monoclinic In3Ga2AlAs6 [Pm], Pb_{Al} center, 1 in 4 / DFT-PBEsol (remark: doubtful) / energy of substitution 1.49 eV
tetragonal Cr2AgS4 [I41/amd], Hg_{Ag} center, 1 in 4 / DFT-PBEsol / energy of substitution -0.13 eV
rhombohedral RbYIn2Cl6 [R3], Br_{Cl} center (site 2 of 2), 1 in 24 / PET-OMat-S (machine-learned potential) / energy of substitution 0.53 eV
double perovskite strontium aluminum tantalate, Rh_{Ta} center, 1 in 4 / MACE-MPA-0 (machine-learned potential) / energy of substitution 9.39 eV
trigonal LuPdAs [P31m], Au_{Pd} center, 1 in 9 / WC (remark: doubtful: it includes the strain energy of another functional's geometry) / energy of substitution 1.12 eV
monoclinic ordered TiNbSi1.25Ge0.75 [Pm], As_{Si} center (site 3 of 5), 1 in 10 / DFT-PBEsol / energy of substitution 0.15 eV
tetragonal BaAuZn2Ge [I4mm], Ag_{Au} center, 1 in 5 / DFT-HSE06 / energy of substitution 0.80 eV
SrNi2ZnF8 [Cmmm], H substituting for F (next to 2 Ni and 1 Zn), 1 in 32 / DFT-HSE06 / energy of substitution 4.27 eV
trigonal TaGe2 (tantalum digermanide) [P3212], Pb_{Ge} center, 1 in 18 / SevenNet-0 (machine-learned potential) / energy of substitution 1.93 eV
monoclinic LaPt3Sn [P2], Al_{Sn} center, 1 in 6 / DFT-r2SCAN / energy of substitution -0.77 eV
Ba2V3O9 [P21], K substituting for Ba (10-fold site), 1 in 4 / DFT-HSE06 (remark: doubtful: it includes the strain energy of another functional's geometry) / energy of substitution 4.22 eV
triclinic Y6Si2SbTe3 [P-1], In_{Si} center, 1 in 6 / OFR2 (remark: doubtful: it includes the strain energy of another functional's geometry) / energy of substitution 1.33 eV
2H-TaS2 [P63/mmc], Sn substituting for Ta, 1 in 8 / rVV10 / energy of substitution 3.96 eV
tetragonal ordered Ba0.5Sr0.5MgBi2 [I4mm], Pb_{Bi} center (site 2 of 3), 1 in 20 / DFT-r2SCAN (remark: doubtful) / energy of substitution 1.08 eV
orthorhombic Ru2Ni [Cmcm], Co_{Ni} center, 1 in 12 / SevenNet-l3i5 (machine-learned potential) / energy of substitution -0.05 eV
orthorhombic LiMnO2 (lithium manganese(III) oxide) [Fddd], Ag_{Li} center, 1 in 8 / r2SCAN+rVV10 / energy of substitution 4.79 eV
tetragonal PdPtNi2Ge2 [P4mm], Si_{Ge} center (next to 4 Ni, 1 Pd and 4 Pt), 1 in 8 / TM (remark: doubtful: it includes the strain energy of another functional's geometry) / energy of substitution -0.74 eV
orthorhombic CdSnPAs [I212121], Sb_{As} center, 1 in 8 / r2SCAN+SOC (remark: doubtful: it includes the strain energy of another functional's geometry) / energy of substitution 0.47 eV
ScGe2 [C2/c], Hf substituting for Sc, 1 in 10 / DFT-HSE06 / energy of substitution 0.05 eV
tetragonal PtCu3 [I4/mmm], Pd_{Cu} center (site 2 of 2), 1 in 24 / r2SCAN+SOC (remark: doubtful: it includes the strain energy of another functional's geometry) / energy of substitution 0.15 eV
monoclinic Sc5ZrRu6 [C2/m], Ta_{Sc} center (site 3 of 3), 1 in 10 / SOGGA (remark: doubtful: it includes the strain energy of another functional's geometry) / energy of substitution -0.80 eV
cubic TaCo2Al [Fm-3m], Nb_{Co} center, 1 in 16 / DFT-PBEsol / energy of substitution 1.92 eV
Pt3Se4 [R-3m], I substituting for Se (site 2 of 2), 1 in 16 / r2SCAN+rVV10 / energy of substitution 0.26 eV
TlSe-type In0.5Ga0.5Te, Si_{In} center, 1 in 8 / SevenNet-l3i5 (machine-learned potential) (remark: doubtful: the cell's symmetry or starting geometry may have kept it from a lower structure) / energy of substitution 2.24 eV